Simulation summary

Task: estimate the HSE result for N on Se's site in Ba6Te3SeS2 (C2/m).
Answer: (+1/0) donor level above the valence band 0.47 eV, (+1/0) donor level below the conduction band 1.88 eV, (0/-1) acceptor level above the valence band 1.44 eV and (0/-1) acceptor level below the conduction band 0.91 eV

Task: estimate the r2SCAN+rVV10 with HSE06 band edges result for the point defect V_I in monoclinic C10H14Cu2I2N4Se2 (P21/c).
Answer: PL FWHM (300 K, hole capture, initial charge 0) 0.51 eV

Q: What does HSE give for the point defect H_i in trigonal ordered Mg0.125Cd0.875O (P3m1)?
A: The (+1/0) donor level above the valence band is 1.44 eV and the (+1/0) donor level below the conduction band is 0.02 eV.

Task: estimate the r²SCAN result for an orthorhombic AsO6Sr3(010) slab (Cmc21) (outermost layer 2 O, subsurface O, As and 3 Sr, from the bulk band edges).
Answer: electron affinity χ 5.1 eV

Task: estimate the HSE result for a tetragonal O4SnTi(100) slab (I41md) (outermost layer O, subsurface TiSnO2, from the bulk band edges).
Answer: IP 8.5 eV

Q: What does r²SCAN give for a random mixed crystal of Ag0.492Al0.508 (Fm-3m)?
A: The mixing energy per atom (ΔE_mix) is -1.1 meV/atom, the alloy interaction parameter is -0.004 eV per shared site, the theoretical density is 6.75 g/cc and the (V − V_Vegard)/V_Vegard is -0.9 %.

Q: What does r²SCAN give for a random alloy of Co0.5Fe0.5Al (Pm-3m)?
A: The mean nearest-neighbor Co–Al bond distance is 2.46 Å and the mean nearest-neighbor Fe–Al bond distance is 2.50 Å.

Q: What does r2SCAN+rVV10 give for an antiperovskite InLa3O(111) slab (outermost layer a half layer of O, subsurface La3In)?
A: The shift of the outer O atoms toward the vacuum, relative to the slab midplane is -0.47 Å.

Task: estimate the r²SCAN result for the (10-1) surface of Sr2CaTeO6 (P21/c) (ending in O over O and O, from the bulk band edges).
Answer: IP 6.5 eV

Task: estimate the HSE result for the (10-11) surface of BaCaMgF6 (P-31c) (ending in F over BaF (out of BaF2) and Mg, from the bulk band edges).
Answer: electron affinity χ 0.5 eV

Task: estimate the r2SCAN with HSE06 band edges result for Se vacancy in CuAlSeS (I212121).
Answer: zero-phonon transition energy for hole capture by the q = -1 defect 1.86 eV, relaxation energy for hole capture in charge state -1 0.29 eV, average phonon energy for hole capture in charge state -1 28 meV, lower bound on the electron–phonon coupling strength (Huang–Rhys S) for hole capture at defect charge -1 10.5, classical energy barrier for hole capture by multiphonon emission at charge -1 2.10 eV and PL band maximum ħω_max for radiative capture of a VBM hole in charge state -1 1.57 eV

Task: estimate the r2SCAN with HSE06 band edges result for the point defect V_Li in orthorhombic Li2Mg2O12S3 (Pbcn) (remark: further charges may be stable).
Answer: E_ZPL (electron capture, initial charge 0) 5.72 eV, Franck–Condon relaxation energy on electron trapping by the 0 charge state 1.46 eV, avg. phonon energy (e⁻ capture at q = 0) 91 meV, lower bound to the Huang-Rhys S factor for electron capture at a centre in charge state 0 16.1, classical nonradiative multiphonon (NMP) barrier for electron capture in charge state 0 3.11 eV and peak emission energy E_em for electron capture at charge 0 (if radiative) 4.26 eV

Task: estimate the PBE0 result for F_i-Ga_Zr in baddeleyite (zirconium(IV) oxide).
Answer: (0/-2) transition level above the valence band 2.45 eV

Task: estimate the r²SCAN result for an orthorhombic CoGaHo(101) slab (Pnma) (outermost layer Ho, subsurface Ga).
Answer: E_surf 1.2 J/m²

Task: estimate the r²SCAN result for a cubic Ge6Ir7Sc4(100) slab (Im-3m) (outermost layer Sc4Ir2, subsurface Ge).
Answer: WF 4.2 eV

Q: What does HSE give for a monoclinic Ag2Al2SSe3(001) slab (C2) (outermost layer Ag, subsurface Se, from the bulk band edges)?
A: The electron affinity χ is 3.8 eV.

Q: What does r²SCAN give for the (101) surface of CoP (Pnma) (ending in P over P and 2 Co)?
A: The shift of the outer P atoms toward the vacuum, relative to the slab midplane is -0.07 Å.

Q: What does r²SCAN give for a cubic BaMoO3(111) slab (outermost layer a half layer of Mo, subsurface BaO3)?
A: The WF is 3.1 eV.

Q: What does r²SCAN give for the (111) surface of PtAg3 (Pm-3m) (ending in PtAg3 over PtAg3)?
A: The shift of the outer Pt atoms toward the vacuum, relative to the slab midplane is -0.10 Å and the shift of the outer Ag atoms toward the vacuum, relative to the slab midplane is 0.03 Å.

Task: estimate the r²SCAN result for an orthorhombic PSY(101) slab (Pnma) (outermost layer Y, subsurface Y and S).
Answer: E_surf 0.7 J/m²

Q: What does HSE give for the (100) surface of RuSe2 (Pa-3) (ending in Se over Ru, from the bulk band edges)?
A: The IP is 5.8 eV.

Task: estimate the r2SCAN with HSE06 band edges result for the point defect Cl_O in Ruddlesden–Popper O7Sr3Ti2 (I4/mmm) (Wyckoff position 4e at (0, 0, 0.31)).
Answer: (+1/0) donor level above the valence band 3.44 eV and (+1/0) donor level below the conduction band 0.00 eV

Task: estimate the r²SCAN result for a random alloy of Lu0.75Bi0.25VO4 (I41/amd).
Answer: mean nearest-neighbor Lu–O bond distance 2.33 Å and mean nearest-neighbor Bi–O bond distance 2.42 Å

Task: estimate the HSE result for an orthorhombic CMg4N4(102) slab (Pnma) (outermost layer N (out of MgCN5), subsurface C (out of MgC), Mg (out of MgC), Mg, MgN, MgCN4 (out of MgCN5) and 2 N, from the bulk band edges).
Answer: electron affinity χ 1.6 eV

Q: What does HSE give for the point defect N_O in zircon-type ZrSiO4 (remark: the host may rearrange around N_O(+4))?
A: The metastable (+4/+3) transition level above the valence band is 1.41 eV and the metastable (+4/+3) transition level below the conduction band is 5.04 eV.

Task: estimate the r2SCAN with HSE06 band edges result for the point defect Ga_Sn in gamma-tritin tetranitride (lattice site 8a (0.12 0.12 0.12), host decomposition products as atomic reservoirs).
Answer: energy of formation for net charge +2 with the electron chemical potential at the VBM 1.84 eV, energy of formation for net charge +1 with the electron chemical potential at the VBM 2.53 eV and energy of formation for net charge -1 with the electron chemical potential at the VBM 2.85 eV

Task: estimate the r2SCAN with HSE06 band edges result for the point defect C_i in B-ditantalum pentoxide (C2/c).
Answer: (0/-1) acceptor level above the valence band 3.79 eV, (0/-1) acceptor level below the conduction band 0.90 eV, (-1/-2) double acceptor level above the valence band 3.95 eV and (-1/-2) double acceptor level below the conduction band 0.74 eV

Task: estimate the r2SCAN+rVV10 with HSE06 band edges result for Se on S's site in HgCdSeS (R3m) (in the growth that favours it most) (remark: Its formation energy is below zero at every Fermi level, so either the crystal takes up this defect in bulk, or a competing phase that would limit it isn't listed).
Answer: energy of formation for net charge 0 with the electron chemical potential at the VBM -0.11 eV

Task: estimate the r2SCAN with HSE06 band edges result for Li on Zn's site in ZnZrNb2O8 (P2).
Answer: E_ZPL (electron capture, initial charge 0) 3.91 eV, Franck–Condon relaxation energy on electron trapping by the 0 charge state 1.07 eV, avg. phonon energy (e⁻ capture at q = 0) 61 meV, lower bound to the Huang-Rhys S factor for electron capture at a centre in charge state 0 17.5, classical nonradiative multiphonon (NMP) barrier for electron capture in charge state 0 1.88 eV and peak emission energy E_em for electron capture at charge 0 (if radiative) 2.84 eV

Q: What does r2SCAN+rVV10 with HSE06 band edges give for Fe on In's site in BiInSe3 (R3m) (in the growth that favours it most)?
A: The energy of formation for net charge +1 with the electron chemical potential at the VBM is 0.76 eV, the energy of formation for net charge 0 with the electron chemical potential at the VBM is 0.67 eV, the energy of formation for net charge -1 with the electron chemical potential at the VBM is 1.30 eV and the energy of formation for net charge -2 with the electron chemical potential at the VBM is 2.72 eV.

Q: What does r²SCAN give for a tetragonal EuGeLi2S4(101) slab (I-42m) (outermost layer a half layer of Eu, subsurface S)?
A: The E_surf is 0.6 J/m².

Task: estimate the r2SCAN+rVV10 result for an indium monoantimonide-IV(001) slab (Cmcm) (outermost layer In, subsurface Sb).
Answer: WF 3.8 eV
Experiment gives InSb (zinc blende, F-43m) a work function of 4.77 eV.